DFT results

crystal	system	functional	remark	result
gaseous MoMeF4	name: tetrafluoro(methyl)molybdenum	ωB97X-D3(BJ)	-	minimum F atomic spin population (Hirshfeld) 0.00; max. Hirshfeld spin on any one F atom 0.08
model SiOCH: methylated a-SiO₂, 2.8 Si-CH₃ nm⁻², 1.4 OH nm⁻²	reaction O-H* + CoCp(CO)2 → O-Co(CO)2* + CpH (CoCp(CO)2 = dicarbonyl(cyclopentadienyl)cobalt), supercell area of 1.45 nm²	optB88-vdW//r²SCAN+rVV10	r2SCAN+rVV10 missed its lab check on barriers; one patch of a glass that a learned potential made; the slab may have a lower form	ΔE‡ (from the adsorbed state) 1.74 eV; TS energy relative to separated reactants 0.80 eV
fluorinated wz-ZnO(101̄0), 11.9 F nm⁻²	reaction Zn(N2H4)* + 2 F* → Zn vacancy + ZnF2(N2H4)(g) at a top Zn atom (originally bonded to 4 F and 1 O), cell area 1.34 nm²	HSE06-D3(BJ)//r²SCAN+rVV10	not checked against measurements; the surface is metastable, as it has a lower form	energy cost of releasing the etch product from the surface into the gas phase 2.86 eV
glassy InGaZnO₄	O atom (bonded to 1 Ga and 2 Zn; 2.92 Å from the defect) at interstitial H (charge -1; as H on metal; nearest metals Zn at 1.7 Å, Zn at 1.7 Å, Ga at 2.8 Å, Zn at 3.4 Å and Ga at 3.5 Å)	r²SCAN	such values missed their lab check; a learned potential made the glass; usually not the lowest form at this charge; includes a lasting rearrangement of the glass	C_Q(¹⁷O) 2.64 MHz; quadrupolar asymmetry parameter ηQ 0.11